First-principles data

Compound, Space group, Theory, DD-r2SCANH minimum direct gap minus fundamental gap [eV]
ZnSeO3, Pbca, DD-r2SCANH with spin-orbit coupling, 0.02
Zn2Al3Sb3Te2, Cmc21, DD-r2SCANH with spin-orbit coupling, 0.00
YBiAlRhO6, P-1, DD-r2SCANH with spin-orbit coupling, 0.28
Ba2ZnTeO6, Fm-3m, DD-r2SCANH with spin-orbit coupling, 0.00
α-Na2MoO4, -, DD-r2SCANH with spin-orbit coupling, 0.02
LiAlW2N4, Pnnm, DD-r2SCANH with spin-orbit coupling, 0.79
Li3TaO4, I-43m, DD-r2SCANH with spin-orbit coupling, 0.00
SrCa2Al2N4, C2, DD-r2SCANH with spin-orbit coupling, 0.00
GaS2, P-1, DD-r2SCANH with spin-orbit coupling, 0.04
ZnAlAsS, R3m, DD-r2SCANH with spin-orbit coupling, 0.00
CaSnI4, P2/m, DD-r2SCANH with spin-orbit coupling, 0.12
MgZn(NH2)2F2, P21, DD-r2SCANH with spin-orbit coupling, 0.00
YInS2, R-3m, DD-r2SCANH with spin-orbit coupling, 1.06
SiCH2, P3m1, DD-r2SCANH, 1.19
Li3CuHgZnSnSiS8, P2, DD-r2SCANH with spin-orbit coupling, 0.00
Al2(AsO4)(PO4), P3221, DD-r2SCANH with spin-orbit coupling, 0.06